[DFT (r2SCAN)] ReTi3O8 (P2/m): E_form = -2.87 eV atom⁻¹